Calculated properties

According to r2SCAN on HSE06 geometries, Hf-site Y complexed with O-site F in HfO2 (hafnium(IV) oxide) (Pca2_1) (charge -1, spin 1/2, on the O site with 3 Hf at a mean 2.10 Å, about C1 symmetry, nucleus: Hf with 7 O at 2.06 to 2.22 Å, 3.38 Å from the atom with the most spin) (remark: hardly checked against measurements for such a metal; this charge is never the stable one; the electron may be partly the host's own; the orbital term is left out, and may be large; the isotropic part lacks core polarization) has an isotropic component of the ¹⁷⁷Hf hyperfine tensor of 27.0 MHz and a dipolar ¹⁷⁷Hf hyperfine coupling constant T (A∥ = a_iso + 2T) of -0.90 MHz.